At the DFT-PBEsol level, B11 ZrAg (+3.6% uniaxial deformation along [110]) shows a mean transverse strain of -0.977 %.
According to DFT-PBEsol, niccolite (NiAs) (-1.5% uniaxial deformation along [0001]) has a mean transverse strain of 0.502 %.
According to DFT-PBEsol, rhombohedral ordered Sc0.5Al0.5N (R3m) (-0.8% uniaxial deformation along [1-100]) has a mean transverse strain of 0.233 %.
According to DFT-PBEsol, tetragonal O2 Zr1 (P4_2/nmc) (+1% uniaxial deformation along [110]) has a mean transverse strain of -0.195 %.